With HSE06, we obtain for monoclinic ZnCuS2O8 (C2/m) (+2.25% biaxial strain in the (001) plane) a length of lattice vector a of 8.037 Å, a b lattice parameter of 5.361 Å, a unit-cell edge length c of 6.534 Å, a mass per unit volume of 3.790 g/cc, an average nearest-neighbor distance ⟨dNN⟩ of 1.552 Å and a distance from oxygen to the closest atom in its first coordination shell of 1.457 Å. Calculations on orthorhombic InGa5P6 (indium gallium phosphide) (Pmm2) with PBEsol yield a hole eff. mass (directional harmonic avg.) of 0.231 m0, a shear modulus (VRH average) of 48.66 GPa, an aggregate Young's modulus Y (VRH) of 121.8 GPa, an isotropic Poisson ratio (VRH) of 0.251 and a Vickers hardness (empirical model) of 7.347 GPa. Calculations on CaMn2As2 (P4/nmm) with r2SCAN (remark: not the ground state) yield a ΔEf of -0.6 eV atom⁻¹. Calculations on NbOBrI2 (C2/m) with HSE06+D3 yield a cell volume per atom of 31 Å³/atom. With SCAN+rVV10, we obtain for rhombohedral MnTe2 (manganese telluride) (R-3m) a magnetic moment of 1.0 μ_B/atom. With r2SCAN, we obtain for tetragonal CoPt2Pd2 intermetallic (I4/mmm) a length of lattice vector a of 2.722 Å, a unit-cell edge length c of 19.45 Å, a mass per unit volume of 15.25 g/cc and an average nearest-neighbor distance ⟨dNN⟩ of 2.665 Å. With r2SCAN, we obtain for SrFeRhAs2 (C2) a near-Fermi-level density of states (DOS, window half-width ≈ 0.4 eV) of 0.446 states/eV per atom and an E − E(I-4m2 ordering) of -27.15 meV per atom. Calculations on Pt3O4 (Pm-3n) (-1.5% uniaxial strain along [001], other dimensions held) with r2SCAN yield a strain energy per atom of 3.378 meV per atom and a σ_uniaxial (tensile > 0) of -5.401 GPa. With HSE06, we obtain for rhombohedral Hf2GaC (hafnium gallium carbide) (R3m) a cell volume per atom of 16 Å³/atom. Calculations on monoclinic La3Ca3As2PS3 (Cm) with HSE06 yield a mass per unit volume of 4.249 g/cc, an average nearest-neighbor distance ⟨dNN⟩ of 2.946 Å, a length of lattice vector a of 7.350 Å, a b lattice parameter of 12.73 Å, a unit-cell edge length c of 7.228 Å and a β angle of the conventional unit cell of 109.8 °. Calculations on CsRb3Cd4O2S4 (P1) with GW (G0W0 from r²SCAN) yield a computed E_gap of 2.8 eV. Calculations on trigonal Al3GaNAs3 (P3m1) with M06 yield a computed E_gap of 0.9 eV.